Computed values

With harmonic transition-state theory on rev-vdW-DF2, we obtain for the reaction SiIOH* → OH* + SiI* on Ru/Si-terminated CsCl-type RuSi(110) (remark: this method missed its lab check on barriers; the saddle has no imaginary mode on a rigid slab) a log10 k$_{f}$(200 °C) in s⁻¹ of 1.9, a log10 k$_{f}$(300 °C) in s⁻¹ of 3.6, a log10 k$_{f}$(400 °C) in s⁻¹ of 4.9 and a 300 °C reverse rate constant per site at unit coverages, log10(k/s⁻¹) of 9.9.

Calculations on the reaction Ru(CH2CHCHCH2)* → Ru(CH2CHCCH2)* + H* on Ru(10-15) with harmonic transition-state theory on r2SCAN+rVV10//rev-vdW-DF2 (remark: the same calculation in rev-vdW-DF2 missed its lab check on barriers) yield a log10 k$_{f}$(200 °C) in s⁻¹ of 4.1, a log10 k$_{f}$(300 °C) in s⁻¹ of 5.6, a log10 k$_{f}$(400 °C) in s⁻¹ of 6.7 and a 300 °C reverse rate constant per site at unit coverages, log10(k/s⁻¹) of 5.4.

With harmonic transition-state theory on rev-vdW-DF2, we obtain for the reaction CHCC* → CCC* + H* on Al-terminated Al3Ta(110) (remark: this method missed its lab check on barriers) a log10 k$_{f}$(200 °C) in s⁻¹ of -3.9, a log10 k$_{f}$(300 °C) in s⁻¹ of -0.8, a log10 k$_{f}$(400 °C) in s⁻¹ of 1.3 and a 300 °C reverse rate constant per site at unit coverages, log10(k/s⁻¹) of 2.1.

With harmonic transition-state theory on optB88-vdW//rev-vdW-DF2, we obtain for loss of one H from SiH$_{3}$OC(CH$_{3}$)(CHC(CH$_{3}$)(O))* to form SiH$_{2}$OC(CH$_{3}$)(CHC(CH$_{3}$)(O))* and H* on molybdenum (321) (remark: the same calculation in rev-vdW-DF2 missed its lab check on barriers; a lower, chelated state may have been missed; it probably has a faster way to split) a log10 k$_{f}$(200 °C) in s⁻¹ of 10.9, a log10 k$_{f}$(300 °C) in s⁻¹ of 11.3 and a log10 k$_{f}$(400 °C) in s⁻¹ of 11.5.

With harmonic transition-state theory on r2SCAN+rVV10//rev-vdW-DF2, we obtain for bond scission in adsorbed CCHCHC to give 2 CHC* on the Al/Ir-terminated surface of IrAl(110) (remark: the same calculation in rev-vdW-DF2 missed its lab check on barriers) a log10 k$_{f}$(200 °C) in s⁻¹ of -5.0, a log10 k$_{f}$(300 °C) in s⁻¹ of -1.7, a log10 k$_{f}$(400 °C) in s⁻¹ of 0.6 and a 300 °C reverse rate constant per site at unit coverages, log10(k/s⁻¹) of 0.5.

With harmonic transition-state theory on rev-vdW-DF2, we obtain for SiClN(C(CH$_{3}$)(NCH$_{3}$))(CH$_{3}$)_ad → Me-amd_ad + SiCl_ad at the (100) surface of Ni$_{2}$Si (δ phase, Ni-terminated, b < a < c) (Me-amd: N,N'-dimethylacetamidinate) (remark: this method missed its lab check on barriers) a log10 k$_{f}$(200 °C) in s⁻¹ of 5.9, a log10 k$_{f}$(300 °C) in s⁻¹ of 7.1, a log10 k$_{f}$(400 °C) in s⁻¹ of 7.8 and a 300 °C reverse rate constant per site at unit coverages, log10(k/s⁻¹) of 9.6.

Calculations on the reaction (Cp)* → cyclo[CCHCHCHCH]* + H* on Si-terminated CoSi2(111) precovered with 2.0 Co(Cp) per nm² (slab cell with a surface area of 1.49 nm²) with harmonic transition-state theory on r2SCAN+rVV10//rev-vdW-DF2 (remark: the same calculation in rev-vdW-DF2 missed its lab check on clean surfaces' barriers) yield a log10 k$_{f}$(200 °C) in s⁻¹ of 10.8, a log10 k$_{f}$(300 °C) in s⁻¹ of 11.2, a log10 k$_{f}$(400 °C) in s⁻¹ of 11.5 and a 300 °C reverse rate constant per site at unit coverages, log10(k/s⁻¹) of 6.6.

Calculations on Rh(CH$_{2}$CHCH$_{2}$)$_{3}$* → Rh(CH$_{2}$CHCH$_{2}$)$_{2}$(CH$_{2}$CHCH)* + H* on Rh(111) already carrying 3.2 × 10¹⁴ CH$_{2}$CHCH$_{2}$/cm² (slab cell with a surface area of 1.57 nm²) with harmonic transition-state theory on optB88-vdW//rev-vdW-DF2 (remark: the same calculation in rev-vdW-DF2 missed its lab check on clean surfaces' barriers; may be too fast, as any rise to the separated fragments isn't counted) yield a log10 k$_{f}$(200 °C) in s⁻¹ of 2.4, a log10 k$_{f}$(300 °C) in s⁻¹ of 4.2, a log10 k$_{f}$(400 °C) in s⁻¹ of 5.4 and a log10 of the reactive sticking coefficient at 300 °C, neglecting site blocking by the layer of -8.3.

With harmonic transition-state theory on r2SCAN+rVV10//rev-vdW-DF2, we obtain for AlH$_{3}$Cl(a) + WCl$_{4}$(a) → WHCl$_{4}$(a) + AlH$_{2}$Cl(a) on a W(110) surface (remark: the same calculation in rev-vdW-DF2 missed its lab check on barriers; only an estimate, as no saddle converged) a log10 k$_{fwd}$ (s⁻¹ per site, unit coverages) at 200 °C of 5.4, a log10 k$_{fwd}$ (s⁻¹ per site, unit coverages) at 300 °C of 6.7, a log10 k$_{fwd}$ (s⁻¹ per site, unit coverages) at 400 °C of 7.7 and a 300 °C reverse rate constant per site at unit coverages, log10(k/s⁻¹) of 7.6.

With harmonic transition-state theory on rev-vdW-DF2, we obtain for SiF$_{2}$CH$_{3}$* dissociation into CH$_{3}$* and SiF$_{2}$* on the Co/Si-terminated CoSi(100) surface (remark: this method missed its lab check on barriers) a log10 k$_{f}$(200 °C) in s⁻¹ of 4.7, a log10 k$_{f}$(300 °C) in s⁻¹ of 6.0, a log10 k$_{f}$(400 °C) in s⁻¹ of 7.0 and a 300 °C reverse rate constant per site at unit coverages, log10(k/s⁻¹) of 8.4.

With harmonic transition-state theory on r2SCAN+rVV10//rev-vdW-DF2, we obtain for the elementary step COH* + * → CO* + H* on C54-TiSi$_{2}$(111) with Si termination (remark: the same calculation in rev-vdW-DF2 missed its lab check on barriers) a log10 k$_{f}$(200 °C) in s⁻¹ of 7.5, a log10 k$_{f}$(300 °C) in s⁻¹ of 8.4, a log10 k$_{f}$(400 °C) in s⁻¹ of 9.1 and a 300 °C reverse rate constant per site at unit coverages, log10(k/s⁻¹) of -2.7.

Calculations on the surface reaction AlH$_{3}$* + ScCl$_{3}$* ⟶ AlH$_{3}$Cl* + ScCl$_{2}$* on the Al/Sc-terminated Al$_{3}$Sc(111) slab with harmonic transition-state theory on rev-vdW-DF2 (remark: this method missed its lab check on barriers; the saddle is only one stage's, and another may be higher; DFT didn't follow the whole path) yield a log10 k$_{fwd}$ (s⁻¹ per site, unit coverages) at 200 °C of 1.9, a log10 k$_{fwd}$ (s⁻¹ per site, unit coverages) at 300 °C of 4.0 and a log10 k$_{fwd}$ (s⁻¹ per site, unit coverages) at 400 °C of 5.5.

Calculations on CH$_{4}$* → CH$_{3}$* + H* on the Si-terminated NiSi$_{2}$(111) surface with harmonic transition-state theory on r2SCAN+rVV10//rev-vdW-DF2 (remark: the same calculation in rev-vdW-DF2 missed its lab check on barriers) yield a log10 k$_{f}$(200 °C) in s⁻¹ of -5.1, a log10 k$_{f}$(300 °C) in s⁻¹ of -2.4, a log10 k$_{f}$(400 °C) in s⁻¹ of -0.5, a 300 °C reverse rate constant per site at unit coverages, log10(k/s⁻¹) of -5.6 and a common logarithm of the reaction probability per molecule striking the surface from the gas at 300 °C of -13.7.

Calculations on the reaction Ti(CH3CH(CH3)O)4(NH3)* → Ti(CH3CH(CH3)OH)(CH3CH(CH3)O)3(NH2)* on N/Ti-terminated TiN(100) with harmonic transition-state theory on rev-vdW-DF2 (remark: this method missed its lab check on barriers; only an estimate, as no saddle converged) yield a log10 k$_{f}$(200 °C) in s⁻¹ of -0.4, a log10 k$_{f}$(300 °C) in s⁻¹ of 2.0, a log10 k$_{f}$(400 °C) in s⁻¹ of 3.6 and a log10(k_−1/s⁻¹), reverse step, T = 300 °C of 6.6.

With harmonic transition-state theory on rev-vdW-DF2, we obtain for the reaction WBr5* + SiCl3* → WBr4* + SiBrCl3* on Si-terminated tetragonal WSi2(112) (remark: this method missed its lab check on barriers; further bonds break past the saddle) a log10 k$_{fwd}$ (s⁻¹ per site, unit coverages) at 200 °C of -0.9, a log10 k$_{fwd}$ (s⁻¹ per site, unit coverages) at 300 °C of 1.3 and a log10 k$_{fwd}$ (s⁻¹ per site, unit coverages) at 400 °C of 2.9.

With harmonic transition-state theory on optB88-vdW//rev-vdW-DF2, we obtain for SiH$_{2}$OH* → SiHOH* + H* on the Si-terminated Mo$_{5}$Si$_{3}$(110) surface (remark: the same calculation in rev-vdW-DF2 missed its lab check on barriers) a log10 k$_{f}$(200 °C) in s⁻¹ of 6.6, a log10 k$_{f}$(300 °C) in s⁻¹ of 7.7, a log10 k$_{f}$(400 °C) in s⁻¹ of 8.5 and a 300 °C reverse rate constant per site at unit coverages, log10(k/s⁻¹) of 7.1.

With harmonic transition-state theory on RPBE//rev-vdW-DF2, we obtain for the reaction CH2CC* → CH2* + C2* on Si-terminated hexagonal MoSi2(10-11) (remark: the surface itself rearranges; the barrier may be too low, as DFT didn't follow the whole path) a log10 k$_{f}$(200 °C) in s⁻¹ of 1.2, a log10 k$_{f}$(300 °C) in s⁻¹ of 3.3, a log10 k$_{f}$(400 °C) in s⁻¹ of 4.7 and a 300 °C reverse rate constant per site at unit coverages, log10(k/s⁻¹) of 5.3.

With harmonic transition-state theory on r2SCAN+rVV10//rev-vdW-DF2, we obtain for CHCH(O)CHC* + O* -> CCHCH(C)O* + OH* on Ir (111) (remark: the same calculation in rev-vdW-DF2 missed its lab check on barriers; a much lower path may exist) a log10 k$_{fwd}$ (s⁻¹ per site, unit coverages) at 200 °C of -3.2, a log10 k$_{fwd}$ (s⁻¹ per site, unit coverages) at 300 °C of -0.3, a log10 k$_{fwd}$ (s⁻¹ per site, unit coverages) at 400 °C of 1.8 and a 300 °C reverse rate constant per site at unit coverages, log10(k/s⁻¹) of 1.2.

With harmonic transition-state theory on RPBE//rev-vdW-DF2, we obtain for the decomposition of adsorbed Ta(HN(CH$_{3}$)$_{2}$)(NH$_{2}$) to adsorbed Ta(NH$_{2}$) and HN(CH$_{3}$)$_{2}$ on the nitrogen-terminated (10-11) surface of ε-TaN (remark: the barrier may be too low, as DFT didn't follow the whole path) a log10 k$_{f}$(200 °C) in s⁻¹ of 0.4, a log10 k$_{f}$(300 °C) in s⁻¹ of 2.5, a log10 k$_{f}$(400 °C) in s⁻¹ of 4.1 and a 300 °C reverse rate constant per site at unit coverages, log10(k/s⁻¹) of 2.7.

With harmonic transition-state theory on rev-vdW-DF2, we obtain for AlH(CH$_{3}$)Cl* → AlHCl* + CH$_{3}$* on Al-terminated θ-CuAl$_{2}$(001) (remark: this method missed its lab check on barriers) a log10 k$_{f}$(200 °C) in s⁻¹ of 6.1, a log10 k$_{f}$(300 °C) in s⁻¹ of 7.2, a log10 k$_{f}$(400 °C) in s⁻¹ of 7.9, a 300 °C reverse rate constant per site at unit coverages, log10(k/s⁻¹) of 8.9 and a common logarithm of the reaction probability per molecule striking the surface from the gas at 300 °C of 0.0.

With harmonic transition-state theory on RPBE//rev-vdW-DF2, we obtain for the reaction Ni(CH2CHCH2)(Cp)* → Ni(Cp)* + CH2CHCH2* on Al/Ni-terminated NiAl(110) precovered with 12.8 Al per nm² (0.94 nm² cell) (remark: DFT didn't follow the whole path; may be too fast, as any rise to the separated fragments isn't counted) a log10 k$_{f}$(200 °C) in s⁻¹ of 7.2, a log10 k$_{f}$(300 °C) in s⁻¹ of 8.3, a log10 k$_{f}$(400 °C) in s⁻¹ of 9.0 and a common logarithm of the reaction probability per molecule striking the surface from the gas at 300 °C of -9.8.

With harmonic transition-state theory on RPBE//rev-vdW-DF2, we obtain for the reaction Al(EtCp)Cl* → AlCl* + (EtCp)* on Al-terminated RuAl(100) (remark: no saddle, and the path may rise further) a log10 k$_{f}$(200 °C) in s⁻¹ of 8.1, a log10 k$_{f}$(300 °C) in s⁻¹ of 8.8, a log10 k$_{f}$(400 °C) in s⁻¹ of 9.3 and a 300 °C reverse rate constant per site at unit coverages, log10(k/s⁻¹) of 8.6.

Calculations on the surface dissociation step Al(C$_{2}$H$_{5}$)Cl$_{2}$* + * → Al(C$_{2}$H$_{5}$)Cl* + Cl* on Al/Rh-terminated RhAl(110) with harmonic transition-state theory on rev-vdW-DF2 (remark: this method missed its lab check on barriers) yield a log10 k$_{f}$(200 °C) in s⁻¹ of 11.5, a log10 k$_{f}$(300 °C) in s⁻¹ of 11.7, a log10 k$_{f}$(400 °C) in s⁻¹ of 11.9, a 300 °C reverse rate constant per site at unit coverages, log10(k/s⁻¹) of 11.4 and a common logarithm of the reaction probability per molecule striking the surface from the gas at 300 °C of 0.0.

Calculations on the reaction Mo(NH3)F* → Mo(NH2)(HF)* on Mo/N-terminated β-Mo2N(001) with harmonic transition-state theory on optB88-vdW//rev-vdW-DF2 (remark: the same calculation in rev-vdW-DF2 missed its lab check on barriers; probably too high; no saddle, and the path may rise further) yield a log10 k$_{f}$(200 °C) in s⁻¹ of -3.8, a log10 k$_{f}$(300 °C) in s⁻¹ of -0.6, a log10 k$_{f}$(400 °C) in s⁻¹ of 1.7 and a log10(k_−1/s⁻¹), reverse step, T = 300 °C of 7.7.

Calculations on N(CH$_{3}$)$_{2}$* → CH$_{3}$NCH$_{2}$* + H* on the Al-terminated Al$_{3}$Ti(110) surface with harmonic transition-state theory on RPBE//rev-vdW-DF2 yield a log10 k$_{f}$(200 °C) in s⁻¹ of -1.1, a log10 k$_{f}$(300 °C) in s⁻¹ of 1.3, a log10 k$_{f}$(400 °C) in s⁻¹ of 3.1 and a 300 °C reverse rate constant per site at unit coverages, log10(k/s⁻¹) of 10.7.

With harmonic transition-state theory on rev-vdW-DF2, we obtain for HCN* → CN* + H* on the Si-terminated Mo$_{3}$Si(110) surface (remark: this method missed its lab check on barriers) a log10 k$_{f}$(200 °C) in s⁻¹ of 4.2, a log10 k$_{f}$(300 °C) in s⁻¹ of 5.9, a log10 k$_{f}$(400 °C) in s⁻¹ of 7.1, a 300 °C reverse rate constant per site at unit coverages, log10(k/s⁻¹) of 11.1 and a common logarithm of the reaction probability per molecule striking the surface from the gas at 300 °C of 0.0.

Calculations on the decomposition of surface-bound AlH$_{3}$ to surface-bound AlH$_{2}$ and hydrogen adatom on Ni(111) with harmonic transition-state theory on rev-vdW-DF2 (remark: this method missed its lab check on barriers; a reactant or product has no intact minimum; further bonds break past the saddle) yield a log10 k$_{f}$(200 °C) in s⁻¹ of 13.0, a log10 k$_{f}$(300 °C) in s⁻¹ of 13.1, a log10 k$_{f}$(400 °C) in s⁻¹ of 13.1 and a common logarithm of the reaction probability per molecule striking the surface from the gas at 300 °C of 0.0.

With harmonic transition-state theory on rev-vdW-DF2, we obtain for the reaction (EtCp)* → cyclo[C(CHCH3)CHCHCHCH]* + H* on Ni/Si-terminated NiSi(111) (remark: this method missed its lab check on barriers; the barrier may be too low, as DFT didn't follow the whole path) a log10 k$_{f}$(200 °C) in s⁻¹ of 1.0, a log10 k$_{f}$(300 °C) in s⁻¹ of 3.1, a log10 k$_{f}$(400 °C) in s⁻¹ of 4.7 and a 300 °C reverse rate constant per site at unit coverages, log10(k/s⁻¹) of 2.9.

Calculations on the elementary step *SiIOC(CH$_{3}$)(CHC(CH$_{3}$)(O)) → *acac + *SiI over IrSi(011) (Si-terminated, cell with b < a < c) (acac: acetylacetonate) with harmonic transition-state theory on RPBE//rev-vdW-DF2 (remark: a much lower path may exist) yield a log10 k$_{f}$(200 °C) in s⁻¹ of 2.9, a log10 k$_{f}$(300 °C) in s⁻¹ of 4.7 and a log10 k$_{f}$(400 °C) in s⁻¹ of 5.9.

Calculations on CH$_{3}$O* ⟶ CH$_{3}$* + O* at the Al-terminated (110) facet of γ-phase TiAl with harmonic transition-state theory on rev-vdW-DF2 (remark: this method missed its lab check on barriers; the program warned about an electronic state) yield a log10 k$_{f}$(200 °C) in s⁻¹ of 3.3, a log10 k$_{f}$(300 °C) in s⁻¹ of 5.2 and a log10 k$_{f}$(400 °C) in s⁻¹ of 6.5.